DFT results

When NaTlCu12Al16Th2O48 (#196) is calculated with r²SCAN, the density is 6.05 g cm⁻³, the decomposition energy (negative if stable) is 25 meV per atom and the cohesive energy per atom is 5.44 eV/atom.